Computed values

Compound; Case; Functional; Remark; Result
O interstitial in low-density amorphous InGaZnO4 (4.75 g/cm³); at a site where it rests at charge 0 as a peroxide ion, with O bonded to Ga at 1.94 Å, Zn at 2.21 Å, and O bonded to Ga at 2.05 Å, In at 2.21 Å, Fermi level at the conduction band minimum, against ½O2; HSE06 (relaxed in HSE06); "a learned potential made the glass; not checked against measurements, and a related check on crystals missed; one site in one model"; formation energy (charge 0) 0.80 eV
interstitial F in amorphous In-Zn oxide (In:Zn = 5:1); at a site where it rests at charge -1 as a fluoride ion, with F bonded to In at 2.14 Å, In at 2.21 Å, Fermi level at the conduction band minimum, against ½F2; HSE; "a learned potential made the glass; not checked against measurements; one site in one model"; formation energy (charge -1) -2.82 eV
MoO(CH3)Cl adsorbed on Mo(110); -; optB88-vdW//rev-vdW-DF2; "the same calculation in rev-vdW-DF2 missed its lab check; some starts fell apart, so it may be short-lived"; formation energy (against Mo(s), CH4(g), HCl(g), H2O(g) and H2(g)) -2.25 eV
Ru(tmm) adsorbed on Al-terminated RuAl(100) precovered with 1.9 tmm per nm²; 1.07 nm² cell, tmm: trimethylenemethane; RPBE//rev-vdW-DF2; the same calculation in rev-vdW-DF2 missed its lab check on clean surfaces; "formation energy (against Ru(s), CH4(g) and H2(g)) 5.00 eV; change in adsorption energy from the clean surface (positive if weaker) 0.20 eV"
AlCl3F on Al/Ir-terminated IrAl(110); -; r2SCAN+rVV10//rev-vdW-DF2; "the same calculation in rev-vdW-DF2 missed its lab check; some starts fell apart, so it may be short-lived"; formation energy (against Al(s), HCl(g), HF(g) and H2(g)) -6.53 eV
CH3CH(CH2)OH on the (111) surface of nickel; -; rev-vdW-DF2; this method missed its lab check; formation energy (against CH4(g), H2O(g) and H2(g)) 2.10 eV
substitutional F on the O site in amorphous Ga-Zn-O (Ga:Zn = 5:1); on a threefold O site with Ga neighbors at 1.83, 1.86 and 1.93 Å in the pristine host, Fermi energy at the conduction band edge, with respect to ½F2 and ½O2; DD-PBE0; "a learned potential made the glass; not checked against measurements; one site in one model; the ion has left its site, so it's more like an interstitial near a neutral vacancy"; formation energy (charge -1) 0.45 eV
H(ads) on Ru(0001) with 1.3 C5H4Et(ads) per nm² already present; in-plane cell area 1.59 nm²; RPBE//rev-vdW-DF2; the same calculation in rev-vdW-DF2 missed its lab check on clean surfaces; formation energy (against H2(g)) -0.23 eV
substitutional N on the O site in amorphous In-Ga-O (In:Ga = 1:5); on a threefold O site with Ga neighbors at 1.84, 1.84 and 1.92 Å in the pristine host, Fermi energy at the conduction band edge, with respect to ½N2 and ½O2; HSE06 (relaxed in HSE06); "a learned potential made the glass; not checked against measurements, and a related check on crystals missed; one site in one model"; "formation energy (charge 0) 4.28 eV; formation energy (charge -1) 3.06 eV"
CH2C(O)CHC(CH)O on the (211) surface of rhodium; -; r2SCAN+rVV10//rev-vdW-DF2; "the same calculation in rev-vdW-DF2 missed its lab check; the slab's lower magnetic state isn't used"; formation energy (against CH4(g), H2O(g) and H2(g)) 5.10 eV
SiH3SiH2(ads) on (Ni,Si)-terminated NiSi(111) (Si precoverage = 2.6 atoms/nm²); in-plane cell area 1.16 nm²; rev-vdW-DF2; this method missed its lab check on clean surfaces; "formation energy (against SiH4(g) and H2(g)) -0.72 eV; change in adsorption energy from the clean surface (positive if weaker) 0.27 eV"
one added water molecule (whole or as two hydroxyls) in amorphous In-Ga-Zn oxide (In:Ga:Zn = 2:1:2); at a site beside a void where it rests at charge 0 as two hydroxyls, with O bonded to In at 2.11 Å, In at 2.22 Å, and O bonded to Ga at 1.85 Å, In at 2.16 Å, Fermi level at the conduction band minimum, against water vapour; r²SCAN; "a learned potential made the glass; not checked against measurements, and a related check on crystals missed; without dispersion; one site in one model"; formation energy (charge 0) -1.00 eV
SiHCl adsorbed on C49 TiSi2(021) with Si termination (a < c < b setting); -; RPBE//rev-vdW-DF2; the same calculation in rev-vdW-DF2 missed its lab check; formation energy (against SiH4(g), HCl(g) and H2(g)) -0.95 eV
F_i in a-In-Ga-Zn-O (In:Ga:Zn = 1:3:2); fluoride site in the -1 state, F–cation distances 2.04 Å (Ga) and 2.24 Å (In), E_F at the CB edge, ref. ½F2; DD-PBE0; "a learned potential made the glass; not checked against measurements; one site in one model"; formation energy (charge -1) -4.08 eV
Ir(CF3C(O)CC(CF3)O) on the Ir(211) surface; -; r2SCAN+rVV10//rev-vdW-DF2; the same calculation in rev-vdW-DF2 missed its lab check; formation energy (against Ir(s), H2O(g), CH4(g), HF(g) and H2(g)) 9.19 eV
F_i in amorphous In2O3; fluoride site at q = -1, F–In bond lengths 2.20, 2.23 and 2.25 Å, E_F at the CBM, referenced to ½F2; DD-PBE0; "a learned potential made the glass; not checked against measurements; one site in one model"; formation energy (charge -1) -3.24 eV
Ti(CH3NCH2) adsorbed on Si/Ti-terminated Ti5Si3(0001); -; optB88-vdW//rev-vdW-DF2; the same calculation in rev-vdW-DF2 missed its lab check; formation energy (against Ti(s), CH4(g), NH3(g) and H2(g)) 0.00 eV
a Si vacancy near the interface of Si4O5N2 on Si(001); 5.0 Å into the Si from interface 2, at a site bonded to 4 Si, Fermi level at the VBM of Si, against Si; r²SCAN; "one site in one model; the carrier is trapped on other atoms nearby; not checked against measurements"; formation energy (charge -2) 4.19 eV
CH3CH2C(O)CCHCHCH on the (0001) surface of cobalt; -; rev-vdW-DF2; this method missed its lab check; formation energy (against CH4(g), H2O(g) and H2(g)) 6.20 eV
substitutional Cl on the O site in amorphous In-Zn-O (In:Zn = 2:1); O site, host d(O–In) = 2.05, 2.10, 2.20, 2.34 Å, E_F = E_CBM, μ = ½E(Cl2) and ½E(O2); HISS; "a learned potential made the glass; not checked against measurements; one site in one model; includes a lasting rearrangement of the glass"; "formation energy (charge +1) 1.24 eV; formation energy (charge -1) 4.11 eV"
interstitial O in amorphous In-Ga oxide (In:Ga = 1:2); at a site where it rests at charge 0 as a peroxide ion, with O bonded to Ga at 1.82 Å, and O bonded to Ga at 1.81 Å, Ga at 2.22 Å, Fermi level at the conduction band minimum, against ½O2; HSE06 (relaxed in HSE06); "a learned potential made the glass; not checked against measurements, and a related check on crystals missed; one site in one model"; formation energy (charge 0) 1.19 eV
interstitial H near the a-Al2O3/a-InGa3Zn2O8 interface; 4.1 Å inside a-Al2O3 from interface 2, coordinated by 1 O (q = +1) or 2 Al (q = -1), E_F = E_V of a-InGa3Zn2O8, H2 molecule reference; HSE; "one site in one model; its depth differs with its charge; not checked against measurements"; formation energy (charge -1) 4.37 eV
Co(CH3CH(CH3)NCHCNCH(CH3)CH3)(iPr-dad) adsorbed on Co/Si-terminated CoSi(100); iPr-dad: 1,4-diisopropyl-1,4-diazabutadiene; optB88-vdW//rev-vdW-DF2; the same calculation in rev-vdW-DF2 missed its lab check; formation energy (against Co(s), CH4(g), NH3(g) and H2(g)) 11.63 eV
atomic Co adsorbed on Co/Si-terminated CoSi2(110); -; rev-vdW-DF2; this method missed its lab check; formation energy (against Co(s)) -1.18 eV
nitrogen vacancy (V_N) in the vicinity of the Si3N4/Si(001) interface; in a-Si3N4 2.4 Å from interface 1, at a site bound to 3 Si, Fermi energy at the Si valence-band edge, against the isolated N2 molecule; r²SCAN; "one site in one model; includes a wider rearrangement of the stack; not converged with the cell's size; not checked against measurements"; formation energy (charge +1) 3.28 eV
COH on Hf/N-terminated HfN(100); -; RPBE//rev-vdW-DF2; "the same calculation in rev-vdW-DF2 missed its lab check; the program warned about an electronic state"; formation energy (against CH4(g), H2O(g) and H2(g)) 3.38 eV
SiBr3 adsorbed on Si-terminated ZrSi2(021) (axes c < a < b); -; rev-vdW-DF2; this method missed its lab check; formation energy (against HBr(g), SiH4(g) and H2(g)) -3.58 eV
SiH3SiH2SiH2 adsorbed on Si-terminated NiSi2(111); -; rev-vdW-DF2; "this method missed its lab check; some starts fell apart, so it may be short-lived"; formation energy (against SiH4(g) and H2(g)) -0.80 eV
substitutional F on the O site in amorphous In-Ga-O (In:Ga = 1:1); O site with initial bond lengths O–Ga 1.89, 1.92, 2.20 Å and O–In 2.16 Å, Fermi level at the CBM, chemical potentials from ½F2 and ½O2; DD-PBE0; "a learned potential made the glass; not checked against measurements; one site in one model"; formation energy (charge +1) -0.51 eV
molecular H2 interstitial defect in a-Ga2O3; averaged over sites bordering voids, Fermi level at the bottom of the conduction band, H2 gas as reference; HISS; "a learned potential made the glass; not checked against measurements"; formation energy (charge 0, where H2 stays whole) 0.17 eV
OH adsorbed on the Si-terminated (10-11) surface of hexagonal MoSi2; -; optB88-vdW//rev-vdW-DF2; the same calculation in rev-vdW-DF2 missed its lab check; formation energy (against H2O(g) and H2(g)) -1.22 eV
c-C(CCH3)CCHCHCH on NiAl(110) with mixed Al/Ni termination; -; r2SCAN+rVV10//rev-vdW-DF2; the same calculation in rev-vdW-DF2 missed its lab check; formation energy (against CH4(g) and H2(g)) 8.98 eV